Simulation summary

rutile vanadium(IV) oxide was studied in r²SCAN+U, where its site moments (V) equals 0.82 μB and its site moments (O) equals -0.05 μB.